compound	system	method	d(Si-Si) of the new bond, product [Å]
Si(100)-(2×1)-H with singly H-terminated dimer atoms	reaction Si-H* + SiMe3Cl → Si-SiMe3* + HCl (ligand exchange on a hydrogen-ended surface), slab model with a 1.18 nm² lateral cell	r²SCAN+rVV10	2.37